Simulation summary

crystal	space group	system	theory	remark	formation energy from the elements [eV atom⁻¹]
MgBe3S2Te2	Amm2	-	DFT (PBEsol)	-	-0.7
RbLiH2Cl4	I422	-	DFT (PBEsol)	-	-1.2
Sn3Ge3S2Se2Te2	Cm	-	DFT (r2SCAN)	doubtful: it relaxed to a cell whose proportions differ from the given one's by over 8%	-0.2
Sn3Se4	C2/m, No. 12	-	BEEF-vdW	doubtful: it includes the strain energy of another functional's geometry	-0.4
Be3CdZn3S7	R3m, No. 160	-	PET-OMAD-S (machine-learned potential)	-	-0.8
YAu2Ge2	I4/mmm, No. 139	-	PET-OMAD-S (machine-learned potential)	-	-0.5
RhCuTe4	P2/m, No. 10	-	DFT (r2SCAN)	-	-0.3
Rb2CdF6	Fm-3m, No. 225	-	r²SCAN+SOC	-	-2.1
Ag3NbS3Se	R3m, No. 160	-	DFT (PBEsol)	-	-0.5
Y3Sc3RhSi2	P-62m	-	DFT (r2SCAN)	-	-0.7
ordered CaZnS1.25Se0.75	P3m1, No. 156	-	DFT (r2SCAN)	-	-1.4
Ba2HfTaO6	Fm-3m, No. 225	-	r²SCAN+rVV10	-	-3.5
ordered Cs0.75K0.25LiO	P1, No. 1	-	DFT (PBEsol)	-	-1.3
Mg2NbZn3	P4/mmm, No. 123	-	AM05	-	0.0
Hf2Zr3TiN6	P-62m	-	TM	-	-1.8
VMo	P4/nmm, No. 129	2/2 superlattice	DFT (PBEsol)	-	-0.1